Computed values

Crystal, Symmetry, Method, Volume per atom [Å³ per atom]
trigonal Mg63Zn8GeN48, "P3, No. 143", r2SCAN meta-GGA, 12.4
orthorhombic Hf2TiO6, "P212121, No. 19", HSE06 hybrid DFT, 11.1
rhombohedral Cs3Pt2, "R-3, No. 148", r2SCAN+rVV10, 39.3
Sr2Ce2O5, Pbam, r2SCAN meta-GGA, 17.0
rhombohedral Sc3WRe5, "R-3m, No. 166", DFT (PBEsol), 17.1
orthorhombic ZrIrAl, "Pnma, No. 62", HSE06 hybrid DFT, 17.2
triclinic CuHf3V8O24, "P-1, No. 2", HSE06 hybrid DFT, 13.0
tetragonal RbPd2Ge2, "I4/mmm, No. 139", r2SCAN+rVV10, 23.7
MgInTe2, R-3m, r2SCAN+rVV10, 35.8
cubic NiPt6Al, "Fm-3m, No. 225", r2SCAN meta-GGA, 14.6
MgAl2GeO6, Imma, HSE06 hybrid DFT, 9.6
monoclinic CaLaCo2Al4, "P21/m, No. 11", DFT (PBEsol), 18.1
ScZrBi, I4/mmm, r2SCAN+rVV10, 24.0
trigonal KHf6N8, "P-3m1, No. 164", r2SCAN+rVV10, 14.4
rhombohedral Rb3KV4F24, "R-3, No. 148", r2SCAN meta-GGA, 14.8
GaAl2As3, Pbca, r2SCAN+rVV10, 23.8